Formula; Space group; Method; Average distance from Pt to its 4 nearest neighbors [Å]
Ge2Pd2PtSiTi3; Amm2, No. 38; r2SCAN meta-GGA; 2.486